First-principles data

HSE predicts that a Ge vacancy defect near the (001) Ge/SiO2 interface (Ge side of interface 1, 2.0 Å in, site bound to 4 Ge) (remark: one site in one model; this method missed its lab check) has an a_iso (73Ge, atom with the most spin, q = -3) of -251.7 MHz.